Calculated properties

## 3C-SiC (space group F-43m), Al on Si's site next to C on Si's site, 3C polytype, charge 0, spin 1/2, about Cs symmetry, nucleus: Si with 4 C at 1.86 to 1.94 Å, 1.94 Å from the atom with the most spin, mean of 2 alike
DD-PBE0 on HSE06 geometries results
remark: the isotropic part lacks core polarization
isotropic ²⁹Si hyperfine parameter A_iso: 21.2 MHz
axial component b of the ²⁹Si hyperfine tensor (A∥ = a + 2b): -1.31 MHz

## diamond cubic Si, substitutional Au next to substitutional In, charge -1, spin 1/2, about Cs symmetry, nucleus: Si with 3 Si at 2.32 to 2.36 Å and 1 Au at 2.38 Å, with the most spin, mean of 2 alike
PBEsol on HSE06 geometries results
remark: the isotropic part lacks core polarization
isotropic ²⁹Si hyperfine parameter A_iso: -66.8 MHz
axial component b of the ²⁹Si hyperfine tensor (A∥ = a + 2b): -16.7 MHz

## β-Si3N4 (space group P63/m), Mg on Si's site next to P on Si's site, charge +1, spin 1, about C1 symmetry, nucleus: Si with 4 N at 1.71 to 1.74 Å, 1.74 Å from the atom with the most spin
HSE results
remark: the isotropic part lacks core polarization
isotropic ²⁹Si hyperfine parameter A_iso: 13.9 MHz
axial component b of the ²⁹Si hyperfine tensor (A∥ = a + 2b): 0.16 MHz